r2SCAN+U, scaled to measurement gives trigonal rubidium indium molybdate (RbInMo2O8) (space group P-3m1, No. 164) a Mn⁴⁺ ²E emission energy (r2SCAN+U) of 1.79 eV.
r2SCAN+U, scaled to measurement gives normal spinel magnesium aluminium oxide a Mn⁴⁺ ²E emission energy (r2SCAN+U) of 1.88 eV.
r2SCAN+U, scaled to measurement predicts that cubic rubidium tantalate (RbTaO3) (space group Pm-3m, No. 221) has a Mn⁴⁺ ²E emission energy (r2SCAN+U) of 1.73 eV.
r2SCAN+U, scaled to measurement gives rhombohedral Ba3AgSbO6 (space group R-3c, No. 167) (ion: Mn4+) a Mn⁴⁺ ²E emission energy (r2SCAN+U) of 1.82 eV.
r2SCAN+U, scaled to measurement gives orthorhombic Pb4Hf2Ta2O13 (space group Imm2, No. 44) (ion: Mn4+) a Mn⁴⁺ ²E emission energy (r2SCAN+U) of 1.79 eV.
r2SCAN+U, scaled to measurement predicts that trigonal zirconium phosphite (Zr(HPO3)2) (space group P-3m1, No. 164) has a Mn⁴⁺ ²E emission energy (r2SCAN+U) of 1.77 eV.
r2SCAN+U, scaled to measurement gives Li3TaO4 (space group P2/c) a Mn⁴⁺ ²E emission energy (r2SCAN+U) of 1.75 eV.
r2SCAN+U, scaled to measurement predicts that monoclinic indium titanate (In2TiO5) (space group C2/m, No. 12) has a Mn⁴⁺ ²E emission energy (r2SCAN+U) of 1.81 eV.